When the (110) surface plane of LaAgZn$_2$ (space group Fm$\bar{3}$m) (12.1 Å film) is calculated with PBEsol, the calculated E$_g$ is 0.00 eV. When the (010) surface of Li2Ba2ZrS5 (space group C2/m) (4.0 Å film) is calculated with optB88-vdW, the calculated E$_g$ is 2.48 eV. When the (11-20) surface of VSnO2 (space group R-3m) (6.1 Å film) is calculated with PBEsol, the calculated E$_g$ is 0.00 eV. We ran r2SCAN on the (100) surface plane of SrCoSi (space group P4/nmm) (3.9 Å film) and found that its calculated E$_g$ is 0.00 eV.